clean tantalum (110) surface, full inhibitor layer of aniline (bound by aniline → C6H6N* + ½ H2), 1.23 nm² cell, 2.4 molecules per nm²
functional: RPBE//r2SCAN+rVV10
remark: r2SCAN+rVV10 missed its lab check on layers' densities and losses
average reaction energy per molecule: -1.18 eV

Mo(110) with a (2×1) overlayer of 0.5 ML O in threefold hollow sites, full inhibitor layer of aniline (bound by aniline → C6H6N* + ½ H2), 1.82 nm² cell, 3.9 molecules per nm²
functional: optB88-vdW//r2SCAN+rVV10
remark: r2SCAN+rVV10 missed its lab check on layers' densities and losses
average reaction energy per molecule: -1.26 eV

bare TiN(100), full inhibitor layer of iodoethane (bound by EtI → C2H5* + I*), 1.78 nm² cell, 1.7 molecules per nm²
functional: RPBE//r2SCAN+rVV10
remark: r2SCAN+rVV10 missed its lab check on layers' densities and losses; its electronic state is in doubt
average reaction energy per molecule: -0.73 eV

bare TaN(100), cubic phase, distorted, full inhibitor layer of ethanol (bound by EtOH → C2H5O* + ½ H2), 1.54 nm² cell, 7.8 molecules per nm²
functional: RPBE//r2SCAN+rVV10
remark: r2SCAN+rVV10 missed its lab check on layers' densities and losses; its electronic state is in doubt
average reaction energy per molecule: -0.67 eV

clean copper (111) surface, full inhibitor layer of CF3C2H4SH (bound by CF3C2H4SH → C3H4SF3* + ½ H2), 1.48 nm² cell, 6.1 molecules per nm²
functional: RPBE//r2SCAN+rVV10
remark: r2SCAN+rVV10 missed its lab check on layers' densities and losses
average reaction energy per molecule: 0.31 eV

W(110) with a (2×1) overlayer of 0.5 ML O in threefold hollow sites, full inhibitor layer of butanethiol (bound by BuSH → C4H9S* + ½ H2), 1.70 nm² cell, 5.3 molecules per nm²
functional: RPBE//r2SCAN+rVV10
remark: r2SCAN+rVV10 missed its lab check on layers' densities and losses
average reaction energy per molecule: -0.23 eV

amorphous HfO2 with 6.7 OH per 100 Å² of surface, full inhibitor layer of (3-aminopropyl)triethoxysilane (bound by APTES + H* → SiC7H18NO2* + C2H6O), 1.19 nm² cell, 1.7 molecules per nm²
functional: HSE06-D3(BJ)//r2SCAN+rVV10
remark: r2SCAN+rVV10 missed its lab check on layers' densities and losses; one patch of a glass that a learned potential made
average reaction energy per molecule: -1.69 eV

wurtzite-structure (B4) CoO(0001) with 5.7 bridging OH per nm², standing in for the native oxide of cobalt, full inhibitor layer of bis(dimethylamino)dimethylsilane (bound by SiMe2(NMe2)2 + H* → SiC4H12N* + C2H7N), 1.40 nm² cell, 2.8 molecules per nm²
functional: r2SCAN+rVV10
remark: this method missed its lab check on layers' densities and losses; this form may be reached only by further steps
average reaction energy per molecule: -1.17 eV